Calculated properties

rev-vdW-DF2 predicts that orthorhombic ordered Ge₀.₂₅Sn₀.₇₅C (#25) has a D(E) averaged from about 0.2 eV below to about 0.2 eV above E_F of 0.286 states/eV per atom.
PBEsol gives rhombohedral PbZnSeTe (#160) a D(E) averaged from about 0.2 eV below to about 0.2 eV above E_F of 0.103 states/eV per atom.
PBE predicts that rhombohedral RhPt (#166) has a D(E) averaged from about 0.2 eV below to about 0.2 eV above E_F of 1.685 states/eV per atom and a Fermi-surface average of v_F of 4.329 10⁵ m/s.
r²SCAN+rVV10 predicts that NbCo2Pt (P4/mmm) (on the lattice of NbCo2Ni) has a D(E) averaged from about 0.2 eV below to about 0.2 eV above E_F of 0.284 states/eV per atom, a Fermi-surface average of v_F of 4.209 10⁵ m/s, a spin polarisation in the vicinity of the Fermi level of -63.80 % and a highest spin magnetic moment among all atomic sites of 0.649 μ_B.
PW91 gives monoclinic MnCoB₂ (#11) a D(E) averaged from about 0.2 eV below to about 0.2 eV above E_F of 0.693 states/eV per atom, a spin polarisation in the vicinity of the Fermi level of -40.43 % and a highest spin magnetic moment among all atomic sites of 1.463 μ_B.
LDA predicts that trigonal Ni₃Si₅P (#156) has a D(E) averaged from about 0.2 eV below to about 0.2 eV above E_F of 0.312 states/eV per atom.
r2SCAN predicts that tetragonal LiSb (#123) has a D(E) averaged from about 0.2 eV below to about 0.2 eV above E_F of 0.269 states/eV per atom, a Fermi-surface average of v_F of 13.79 10⁵ m/s, an isotropic shear modulus μ (Hill approximation) of 16.59 GPa, an E_Hill of 44.14 GPa, a second-order elastic constant C11 of 132.2 GPa and a second-order elastic constant C12 of 4.80 GPa.
PBEsol predicts that monoclinic HfTi₃Si₂Ge₂ (#6) (-2.25% biaxial strain parallel to (001)) has a D(E) averaged from about 0.2 eV below to about 0.2 eV above E_F of 0.325 states/eV per atom, a strain energy E_s of 13.49 meV atom⁻¹ and an avg. in-plane stress (+ = tension) of -6.116 GPa.